Computed values

- Fe3Pd12Al [P4/mmm]: DFT (r2SCAN) nearest-neighbour Fe–Pd distance 2.71 Å, nearest-neighbour spacing d(Pd–Pd) 2.72 Å, nearest-neighbour Pd–Al distance 2.73 Å
- triclinic CH2N6O2 [P-1, triclinic]: r2SCAN+rVV10 nearest-neighbour H–N distance 1.01 Å, nearest-neighbour spacing d(N–N) 1.12 Å, nearest-neighbour O–N distance 1.24 Å, nearest-neighbour C–N distance 1.31 Å
- hexagonal AuCaSi [P-6m2, hexagonal]: DFT (r2SCAN) nearest-neighbour Au–Si distance 2.45 Å, nearest-neighbour Ca–Au distance 3.23 Å
- LaNi3As2 [C2/m]: DFT (r2SCAN) nearest-neighbour Ni–As distance 2.29 Å, nearest-neighbour La–As distance 3.08 Å